DFT results

B3LYP predicts that a neutral Se interstitial in ZrSn3S3Se5 (Pm) (24-atom cell) has a calculated widest gap near the Fermi level of 1.432 eV and a calculated gap between filled and empty levels of 1.432 eV.